Computed values

With r2SCAN+rVV10, we obtain for Zr(OiPr)4 adsorbed on bare Cu(111) (coverage 0.67 per nm², intact) an adsorbate net charge from Bader analysis of -0.06 e and an adsorbate-induced work-function shift, Δφ of -1.32 eV.

Calculations on CH₃CCHC_ads on ruthenium (10-11) with rev-vdW-DF2 yield a q_ads (Bader) of -0.84 e, a work function change upon adsorption at one adsorbate per 0.93 nm² of -0.62 eV and an upper end of the adsorbate's harmonic vibrational spectrum of 2981 cm-1.

With r2SCAN+rVV10, we obtain for benzene adsorbed on amorphous SiO2 with 4.1 OH per nm² (coverage 0.69 per nm², intact) (remark: one small patch, and a learned potential made the glass; the surface is metastable, as it has a lower form) an adsorbate net charge from Bader analysis of 0.04 e and an E_vac(after adsorption) − E_vac(before adsorption) of -0.01 eV.

With rev-vdW-DF2, we obtain for PH on Co/Si-terminated CoSi(100) (remark: some starts fell apart, so it may be short-lived) a q_ads (Bader) of -0.59 e, a work function change upon adsorption at one adsorbate per 1.17 nm² of 0.07 eV and an upper end of the adsorbate's harmonic vibrational spectrum of 1627 cm-1.

Calculations on Cp adsorbed on Si-terminated C49-TiSi2(021) (axes a < c < b) with rev-vdW-DF2 yield a q_ads (Bader) of -0.61 e, a work function change upon adsorption at one adsorbate per 1.36 nm² of -0.40 eV and an upper end of the adsorbate's harmonic vibrational spectrum of 3141 cm-1.

Calculations on atomic F adsorbed on Ir(111) precovered with 3.9 CO per nm² (1.03 nm² cell) with rev-vdW-DF2 yield a q_ads (Bader) of -0.59 e, a ΔWF on adsorption of 0.21 eV and an upper end of the adsorbate's harmonic vibrational spectrum of 473 cm-1.

Calculations on H₂O₂ on hydroxylated α-Al₂O₃(0001) with 15.3 bridging OH per nm² (intact molecule, surface coverage 0.73 nm^-2) with r2SCAN+rVV10 yield an adsorbate net charge from Bader analysis of -0.04 e and an E_vac(after adsorption) − E_vac(before adsorption) of 0.15 eV.

With r2SCAN+rVV10, we obtain for SiCl4 adsorbed on TiN(111), with a full layer of F in the places of the next N (coverage 1.08 per nm², intact) (remark: an idealized termination) an adsorbate net charge from Bader analysis of 0.03 e and an adsorbate-induced work-function shift, Δφ of -0.02 eV.